Computed values

Task: estimate the r²SCAN result for tetragonal RuWHf (space group I4mm).
Answer: mass density 15.40 g/cm^3, cohesive energy 7.01 eV/atom and total DOS at the Fermi energy 0.816 per eV per atom

Q: What does r2SCAN+rVV10 give for orthorhombic VNb2S4 (space group Pmmn)?
A: The largest atom-resolved magnetic moment is 1.97 μ_B, the saturation magnetic polarisation J_s is 0.00 T, the absolute spin polarisation at the Fermi level is 0.00 % and the magnetic energy difference ΔE = E_other − E_FM (lowest-energy other order) is -75 meV per magnetic atom.

Task: estimate the r²SCAN result for hexagonal Co7V (space group P-6m2).
Answer: net spin moment 1.12 Bohr magnetons per atom

Task: estimate the r2SCAN+rVV10 result for Li2BeGeO4 (space group I-4).
Answer: incompressibility 113 GPa

Q: What does r²SCAN give for hexagonal NbCo2Si (space group P63/mmc)?
A: The mass density is 7.91 g/cm^3, the formation energy with respect to competing phases is 86 meV per atom, the cohesive energy is 5.57 eV/atom and the total DOS at the Fermi energy is 0.66 per eV per atom.

Task: estimate the r2SCAN+U result for monoclinic FeMn3Cu4Lu8O20 (space group Pm).
Answer: cell volume per atom 13.1 A^3/atom

When NbS3 (distorted ZrSe3 type, P-1) is measured, the density is 4.143 g/cm³.
Task: estimate the r2SCAN+rVV10 result for niobium trisulfide-HP.
Answer: mass density 4.16 g/cm^3, formation energy with respect to competing phases -37 meV per atom, cohesive energy 4.97 eV/atom and total DOS at the Fermi energy 0.11 per eV per atom

Task: estimate the r²SCAN result for monoclinic ReTiCa2O6 (space group P21/c).
Answer: E_form -2.89 eV/atom